Q: What does HSE06-D3(BJ)//r2SCAN+rVV10 give for the etch step (*O)3SiF + CHF3(g) → (*O)2SiF2 + *OCHF2 (CHF3 breaking the Si-O back bond) on a-SiO2 surface at a coverage of 4.1 F nm⁻² (at the Si atom initially bonded to one F (1.56 Å) and three O (1.61, 1.62, 1.64 Å), 1.64 Å bond cleaved, 1.45 nm² surface cell) (remark: r2SCAN+rVV10 missed its lab check on barriers; a lower path may exist; one patch of a glass that a learned potential made; one site of one small amorphous model; the surface is metastable, as it has a lower form)?
A: The activation barrier (from the adsorbed state) is 3.13 eV, the transition-state energy (relative to the separated reactants) is 2.81 eV, the reverse barrier is 4.08 eV and the overall barrier (largest rise from any state to a later one) is 3.13 eV.